First-principles data

Crystal	Symmetry	Functional	Near-Fermi-level density of states (DOS, window half-width ≈ 0.2 eV) [states/eV per atom]	Mean Fermi speed [10⁵ m/s]	VRH shear modulus G [GPa]	E$_{VRH}$ [GPa]	Elastic constant C$_{11}$ [GPa]	Elastic constant C$_{12}$ [GPa]
SrLaAuGa	F-43m	DFT-HSE06	0.664	5.009	21.60	56.44	68.08	38.78